[SevenNet-l3i5 (machine-learned potential)] CsLaZr2O6 [Amm2], -3% uniaxial strain along [010], other dimensions held: energy relative to the unstrained cell = 10.43 meV/atom, uniaxial stress, positive in tension = -7.476 GPa
[PBE] ordered Mg0.4Zn0.6O [I-4m2, #119]: hole mass (harmonic mean over directions) = 0.870 m_e